- orthorhombic AuCuSn8 (C222), (0 1 0)-oriented surface, film thickness 17.4 Å: DFT (PBEsol) work function 4.07 eV
- hexagonal Rb3Bi (P6_3/mmc), (0001)-oriented surface, film thickness 17.4 Å: r2SCAN meta-GGA ionization energy 2.12 eV